DFT results

Task: estimate the DFT (r2SCAN) result for Ca₂YTaO₆ (Pc, No. 7).
Answer: mean atomic volume 13 Å³ per atom

Task: estimate the DFT (r2SCAN) result for Ba₃Bi₂(PO₄)₄ (C2/c, No. 15).
Answer: ΔHf -2.7 eV/atom

Task: estimate the DFT (r2SCAN) result for LiBaTl₄ (Cmcm, No. 63).
Answer: real part of the dielectric function at 633 nm -16 and dielectric loss factor ε″ at 633 nm wavelength 15

Task: estimate the DFT (r2SCAN) result for Sr₁₂Al₁₄O₃₃ (I-4, No. 82).
Answer: Eg (r2SCAN, no SOC) 1.94 eV